Within hybrid DFT (HSE06), As4 Hf1 Ni3 Pd1 Ti2 (Pm) is found to have a formation energy of -0.85 eV/atom.
C1 Si1 Ta2 (P6$_3$/mmc) was studied in PET-OMAD-S (machine-learned potential), where its formation energy equals -0.60 eV/atom.
ScPt2Sn (Cmcm) was studied in mBEEF (remark: doubtful: it includes the strain energy of another functional's geometry), where its formation energy equals -1.05 eV/atom.
Au2In2Sb (P3m1) was studied in WC (remark: doubtful: it includes the strain energy of another functional's geometry), where its formation energy equals -0.03 eV/atom.
C2N2S3 (Pnma) was studied in HSE06+D3(BJ), where its formation energy equals 0.39 eV/atom.
Within DFT-PBEsol, Pb3SnSe4 (I4/mmm) is found to have a formation energy of -0.51 eV/atom.
Within rVV10, S2 Se1 Sn1 Te1 Zr1 (Cm) is found to have a formation energy of -0.78 eV/atom.
Within PET-OMat-S (machine-learned potential), calcium zinc germanide (Ca$_2$ZnGe) (Fm$\bar{3}$m) is found to have a formation energy of -0.47 eV/atom.
Within MACE-MPA-0+D3(BJ) (machine-learned potential), indium aluminum arsenide (InAl$_2$As$_3$) (Cc) is found to have a formation energy of -0.33 eV/atom.
Within DFT (r2SCAN), Cu$_5$Ag$_4$ intermetallic (I4/m) is found to have a formation energy of 0.14 eV/atom.
Zr$_2$HfRh$_3$ intermetallic (Immm) was studied in RPA@r²SCAN, where its formation energy equals -0.86 eV/atom.
zirconium chromium arsenide (ZrCrAs) (Pnma) was studied in DFT (LDA) (remark: doubtful: it includes the strain energy of another functional's geometry), where its formation energy equals -0.63 eV/atom.
Within DFT (LDA), Ca$_4$Ni$_4$Ga intermetallic (C2/m) (remark: doubtful: it includes the strain energy of another functional's geometry) is found to have a formation energy of -0.23 eV/atom.
As measured, TiSi (orthorhombic, Pnma) has a formation enthalpy of -0.85 eV/atom. Within DFT (r2SCAN), TiSi (Cmmm) is found to have a formation energy of -0.54 eV/atom.
Within SOGGA, Co2Pt3Ni2 (I4mm) (remark: doubtful: it includes the strain energy of another functional's geometry) is found to have a formation energy of -0.03 eV/atom.
Within DFT-PBEsol, copper silver zinc bromide (CuAgZnBr$_4$) (P1) (P1-type order, 50% pairs of dissimilar atoms) is found to have a formation energy of -0.62 eV/atom.